Compound & Space group & Case & Theory & Remark & Result \\
\hline
SiO2 (amorphous, surface OH: 4.1 nm⁻²) & - & band of the antisymmetric C-H stretch of CH3 bonded to C (mixed with the antisymmetric C-H stretch of CH3 bonded to N; 3 modes per cell) at the reacting site before the step (O)2Hf(NEtMe)2* + H2O → (O)2Hf(NEtMe)(OH)* + HNEtMe (earlier: Hf(NEtMe)4 binds at O-H and loses NEtMe as HNEtMe, then the grafted group loses NEtMe as HNEtMe to another O-H), 1.5 nm² cell & rev-vdW-DF2 & such values missed their lab check in r2SCAN+rVV10; one small patch, and a learned potential made the glass & intensity-weighted mean harmonic frequency 3019 1/cm \\
HfO2 & Pca21, orthorhombic & H_i-O_i, charge -1, at a 3-fold site of O, C1 symmetry, local vibrational mode: the highest of 3, mainly a stretch of O-H & HSE06 at r2SCAN's lattice & rough, as the stretch pulls hard on its neighbours & harmonic vibrational frequency 3407 1/cm \\
β-Si3N4(0001) (NH2: 6.0 nm⁻², NH: 6.0 nm⁻²) & - & band of the N-H stretch of NH bonded to Hf and Si (one mode per cell) at the reacting site after the step N-H* + N-HfCl3* → (N)2HfCl2* + HCl (earlier: HfCl4 binds at N-H and loses Cl as HCl), 1.5 nm² cell & GGA-PBEsol & such values missed their lab check in r2SCAN+rVV10; another conformer than in r2SCAN+rVV10; the product may have lower forms & harmonic frequency 3375 1/cm \\
H–Si(100)(2×1) with one Si–H bond per dimer atom & - & band of the rock of CH3 bonded to C (mixed with the motion of the slab's own bonds; skeletal bend at Mo bonded to three N and Si; the 5th highest in wavenumber of 5 such; one mode per cell) at the reacting site after the step Si-H* + Mo(NtBu)2(NMe2)2 → Si-Mo(NtBu)2(NMe2)* + HNMe2, 1.2 nm² cell & r2SCAN+rVV10 & the product may have lower forms; less sure, as it couples to atoms that were held & harmonic frequency 366 1/cm; ω_harm (D in place of H) 311 1/cm \\